First-principles data

formula & space group & system & method & remark & result \\
\hline
A15 Zr3Sn & Pm-3n & Y substituting for Zr, 1 in 24 & WC & - & DOS near E$_F$ (about ±0.4 eV) 1.224 states/eV per atom \\
RuIr$_3$O$_8$ & C2/m & N incorporated on the O sublattice (N$_{\mathrm{O}}$) (site 3 of 3), 6.25% N doping & PBE & - & DOS near E$_F$ (about ±0.4 eV) 0.469 states/eV per atom \\
CsAgF$_3$ perovskite & - & O incorporated on the F sublattice (O$_{\mathrm{F}}$) (5-fold site), 16.7% O doping & PBE & - & DOS near E$_F$ (about ±0.4 eV) 0.471 states/eV per atom \\
BaLaCuBO$_5$ & P4bm & - & PBE & - & DOS near E$_F$ (about ±0.4 eV) 0.105 states/eV per atom \\
A15 V3Si & Pm-3n & As substituting for Si, 25% As & r2SCAN & doubtful & DOS near E$_F$ (about ±0.4 eV) 0.980 states/eV per atom \\
Ti2C & C2/m & - & revPBE & - & DOS near E$_F$ (about ±0.4 eV) 0.642 states/eV per atom \\
LaPd$_2$Sb$_2$ & P4/nmm & Pb incorporated on the Sb sublattice (Pb$_{\mathrm{Sb}}$) (5-fold site), 12.5% Pb doping & r2SCAN & - & DOS near E$_F$ (about ±0.4 eV) 0.414 states/eV per atom \\
Hf$_2$S$_2$SeTe & P3m1 & - & LDA & - & DOS near E$_F$ (about ±0.4 eV) 0.203 states/eV per atom \\
Cu$_2$Hf$_3$Zr & Cm & - & r2SCAN & - & DOS near E$_F$ (about ±0.4 eV) 0.868 states/eV per atom \\
MnFeTi2O6 & R3 & - & PBEsol & not the ground state; doubtful: the average over energy may be far from the value at the Fermi level itself, and can even change the other way & DOS near E$_F$ (about ±0.4 eV) 0.456 states/eV per atom; spin polarisation near the Fermi level -57.56 % \\
LiTi3S6 & P-3m1 & Zr substituting for Ti (site 1 of 2), 1 in 12 & optB88-vdW & - & DOS near E$_F$ (about ±0.4 eV) 0.353 states/eV per atom \\
HfTi3Si8 & C222 & neutral Ti-on-Si antisite (next to 2 Hf, 9 Si and 3 Ti), 36-atom cell & PBEsol & - & DOS near E$_F$ (about ±0.4 eV) 0.426 states/eV per atom \\
CdMnO2 & R-3m & Bi substituting for Mn, 1 in 7 & PBE & not the ground state & DOS near E$_F$ (about ±0.4 eV) 0.102 states/eV per atom; spin polarisation near the Fermi level -20.15 %; net spin magnetic moment per cell 29.71 μB; maximum spin magnetic moment on a single atom 4.416 μB \\
SrRuBi$_2$ & C2/m & - & PBEsol & doubtful & DOS near E$_F$ (about ±0.4 eV) 0.426 states/eV per atom \\
Ba$_2$LaCu$_2$TaO$_8$ & P4/mmm & Ga incorporated on the Cu sublattice (Ga$_{\mathrm{Cu}}$), 1 out of 4 & PBEsol & - & DOS near E$_F$ (about ±0.4 eV) 0.102 states/eV per atom \\
Pt$_3$Se$_4$Te$_2$ & P-3m1 & neutral Pt monovacancy (V$_{\mathrm{Pt}}$) (next to 3 Se and 3 Te), supercell size: 36 atoms & PBE+D3(BJ) & - & DOS near E$_F$ (about ±0.4 eV) 0.360 states/eV per atom \\
Ga5AlN5P & P3m1 & - & PBE & - & DOS near E$_F$ (about ±0.4 eV) 0.054 states/eV per atom \\
LaHg & P4/mmm & Zn substituting for Hg, under +3% of biaxial strain in the (001) plane, 1 in 16 & LDA & - & DOS near E$_F$ (about ±0.4 eV) 1.061 states/eV per atom \\
LaYB$_4$C$_4$ & P4/m & neutral La antisite on the Y site (La$_{\mathrm{Y}}$), supercell size: 40 atoms & PBE & - & DOS near E$_F$ (about ±0.4 eV) 0.185 states/eV per atom \\
Ti$_4$Cu$_2$O & F-43m & Li incorporated on the Cu sublattice (Li$_{\mathrm{Cu}}$) (6-fold site), 1 out of 8 & PBEsol & - & DOS near E$_F$ (about ±0.4 eV) 1.022 states/eV per atom \\
YTi$_3$O$_6$ & R3 & - & optB88-vdW & doubtful: the run may have ended in a false, metastable or unconverged electronic or spin state & DOS near E$_F$ (about ±0.4 eV) 0.625 states/eV per atom; spin polarisation near the Fermi level 38.46 %; maximum spin magnetic moment on a single atom 0.774 μB \\
Ba$_4$As$_3$ & I-43d & - & PBEsol & - & DOS near E$_F$ (about ±0.4 eV) 0.653 states/eV per atom \\
CsO$_2$ & I4/mmm & neutral Cs monovacancy (V$_{\mathrm{Cs}}$), (001)-oriented, in-plane biaxial strain of -2%, supercell size 24 atoms & LDA & - & DOS near E$_F$ (about ±0.4 eV) 1.459 states/eV per atom \\
TaNbC & P2/m & O incorporated on the C sublattice (O$_{\mathrm{C}}$) (next to 4 Nb and 2 Ta), 1 out of 8 & PBEsol & - & DOS near E$_F$ (about ±0.4 eV) 0.377 states/eV per atom \\